{"formula": "gas-phase dissociation SiHMe2 → SiMe2 + H", "xc": "r2SCAN-D4//ωB97X-D3(BJ)", "remark": "not checked against measurements", "bond dissociation energy at 0 K [eV]": 3.04}
{"formula": "dissociative attachment of an electron to an isolated CF3CHFCF3 molecule to give atomic fluorine and the rearranged anion CF3CHFCF2⁻", "case": "parent molecule: 1,1,1,2,3,3,3-heptafluoropropane", "xc": "r2SCAN-D4//ωB97X-D3(BJ)", "remark": "not checked against measurements", "E_th (thermochemical, 0 K) [eV]": 2.39}
{"formula": "gas-phase dissociation AlHEt → AlEt + H", "xc": "CCSD(T)//ωB97X-D3(BJ)", "remark": "not checked against measurements", "bond dissociation energy at 0 K [eV]": 1.97}
{"formula": "polar orthorhombic (space group No. 29) HfO2 co-substituted with La (3.12% of cation sites) and Gd (3.12% of cation sites) plus compensating O-site vacancies (1.56% of O sites)", "case": "unstressed, one Hf30LaGdO63 SQS, uniform polarization inversion, SA-type oxygen displacement across the cation planes, Pbcm structure on the path", "xc": "r²SCAN", "remark": "not checked against measurements", "ferroelectric switching barrier [meV per formula unit]": 163.0, "energy of the polarization-reversed state with respect to the starting state, for a fixed dopant arrangement [meV per formula unit]": -4.6, "spontaneous polarisation along c, taken as half the switched charge [μC/cm²]": 67.6}
{"formula": "the reactant complex of the gas-phase protolysis MoCl5 + HN(CH3)2 → Mo(N(CH3)2)Cl4 + HCl", "case": "doublet", "xc": "r2SCAN-D4//ωB97X-D3(BJ)", "remark": "not checked against measurements", "relative enthalpy ΔH at 298 K (isolated reactants taken as zero) [kJ/mol]": -114.0}
{"formula": "cubic Mo3Al", "sg": "Pm-3n, #223", "case": "H diffusing interstitially, H2 pressure of 1 bar, dilute-solution approximation, neglecting tunneling and compound formation", "xc": "PBEsol + harmonic transition-state theory on rescaled r2SCAN geometries and vibrations", "remark": "not checked against measurements", "log₁₀ of the permeability Φ (atoms m⁻¹ s⁻¹) at 100 °C": 9.6, "log₁₀ of the permeability Φ (atoms m⁻¹ s⁻¹) at 400 °C": 13.8, "log₁₀ of the permeability Φ (atoms m⁻¹ s⁻¹) at 800 °C": 15.7}
{"formula": "Si44N62H26 supercell representing amorphous SiN:H with 20 at% H", "case": "one NO molecule, min.-energy site, 1 cell, d(center–nearest atom) = 1.69 Å in pristine glass, min. contact d(N···N) = 2.11 Å", "xc": "r2SCAN+rVV10", "remark": "not checked against measurements; the glass is a bond-switching model; the search can miss sites where the gas takes an electron or reacts", "incorporation energy E_inc (free-gas reference, negative means bound) [eV]": 0.08, "solution-energy zero-point correction ΔE_ZPE [eV]": 0.05}
{"formula": "gas-phase reaction Rh(iPr-amd)(CO)2 + H2 → RhH(CO)2 + HiPr-amd", "case": "iPr-amd: N,N'-diisopropylacetamidinato", "xc": "ωB97M-V//PBE0-D3(BJ)", "remark": "not checked against measurements; the saddle lies below the separated products; oxidative addition wasn't searched", "ΔH‡ (298 K), one step, relative to separated reactants [kJ/mol]": 84.0, "Gibbs free energy of activation at 298 K and 1 bar (one step, relative to separated reactants) [kJ/mol]": 123, "Gibbs free energy of activation at 500 K and 1 bar (one step, relative to separated reactants) [kJ/mol]": 149, "Gibbs free energy of activation at 700 K and 1 bar (one step, relative to separated reactants) [kJ/mol]": 175}
{"formula": "interstitial H in amorphous In-Zn-O with an In/Zn atomic ratio of 5/1", "case": "average over sites", "xc": "HSE06", "remark": "a learned potential made the glass; not checked against measurements", "minimum one-hop energy barrier, proton to another O atom, q = +1 [eV]": 0.68}
{"formula": "gas-phase dissociation ZnCl(acac) → ZnCl + acac", "case": "acac: acetylacetonato", "xc": "ωB97M-V//ωB97X-D3(BJ)", "remark": "not checked against measurements", "bond dissociation energy at 0 K [eV]": 4.13}
{"formula": "InGaZnO4 in a low-density amorphous state at 4.75 g/cm³", "case": "Zn atom (bonded to 5 O; 2.93 Å from the defect) at interstitial H (charge -1; as a hydroxyl; nearest metals Zn at 2.4 Å, In at 2.5 Å, Zn at 2.5 Å, Zn at 2.9 Å and Ga at 3.1 Å)", "xc": "r²SCAN", "remark": "such values missed their lab check; a learned potential made the glass; metals trap two of the electrons, and in HSE06 such forms are almost never as stable as charge +1", "nuclear quadrupole coupling constant C_Q of ⁶⁷Zn [MHz]": -21.7, "asymmetry parameter of the nuclear quadrupole interaction": 0.67}
{"formula": "CH2CH2CH2CHCHCH ring adsorbed on Ru(10-11)", "xc": "r2SCAN+rVV10//rev-vdW-DF2", "remark": "the same calculation in rev-vdW-DF2 missed its lab check", "E_f (vs. CH4(g), H2(g)) [eV]": 4.03}
{"formula": "hydrolytic B-O cleavage of B(OH)2-OSi(OH)3 (a cluster representing borosilicate glass) by aqueous acid (H3O⁺)", "case": "1 further explicit water, etchant at 1 mol/L, associative path", "xc": "PBE0-D3(BJ)/SMD//B3LYP-D4", "remark": "this method missed its lab check; with so few waters the separated reactants lie too high, so the etchant seems too reactive", "Gibbs free energy barrier at 25 °C (largest rise from the reactants or any preceding minimum) [kJ/mol]": 72.7, "log10 of the per-bond transition state theory rate in s⁻¹ at 25 °C in 1 M etchant": 0.1}
{"formula": "amorphous phase of In-Ga-Zn-O with 1:2:1 cation stoichiometry", "case": "In atom (neighbours O at 2.07, 2.11, 2.13, 2.17 and 2.23 Å; nearest metal Ga at 3.09 Å; 5.04 Å from the defect) at an O vacancy holding one H (charge 0; as H on metal; the missing O was bonded to 3 In and 1 Ga; nearest metals Ga at 2.2 Å, In at 2.4 Å, In at 2.5 Å, In at 2.6 Å and Zn at 3.1 Å)", "xc": "r²SCAN", "remark": "a learned potential made the glass; it may ionize in a larger cell; this form is never the stable one in HSE06", "s contribution to the local spin moment in the PAW sphere [electrons]": 0.003, "on-site p spin magnetisation within the PAW radius [electrons]": 0.000, "on-site d spin population (PAW sphere) [electrons]": 0.000}
{"formula": "β-Ga2O3 (C2/m) with substitutional Hf_Ga at a concentration of 1.6×10²¹ cm⁻³ (4.17% of Ga sites)", "case": "uncharged dopants in a regular array, each next to 6 oxygen atoms, r2SCAN lattice as before doping, mirror-only site symmetry, SOC ignored", "xc": "HSE06 on r2SCAN geometries", "remark": "not checked against measurements", "v_doped/v_undoped (band velocity at the Fermi surface, supercell folding corrected)": 1.02, "unfolded spectral weight at the Fermi level [%]": 97, "fraction of the band's weight on hafnium at the Fermi surface [%]": 0.8, "projection of the pristine host band onto the atom the dopant replaces, at the Fermi surface [%]": 2.1}
{"formula": "rutile TiO2 with 1 Dy for Ti and 1 Ta for Ti in 8 formula units", "case": "lowest arrangement found, stress-free, space group Cm, the ideal rutile cell's axes a ≤ b, single domain at 0 K and fixed strain", "xc": "r2SCAN+rVV10 with PBEsol's Born charges and ε∞", "remark": "this method missed its lab check; the cell is polar, so this may be a frozen ferroelectric's response; undoped rutile TiO2 comes out much too soft", "large-signal ε_r (E ∥ b, ±1 MV/cm)": 126, "ΔP_b at 1 MV/cm (stiffer polarity) [μC/cm²]": 10.62, "dielectric energy density at 1 MV/cm applied in the less easily polarised sense of the b axis [J/cm³]": 4.80, "b-axis polarization induced by a 1 MV/cm field of the softer polarity [μC/cm²]": 11.51, "stored energy density U under an electric field of 1 MV/cm in the more polarizable sense along b [J/cm³]": 4.95}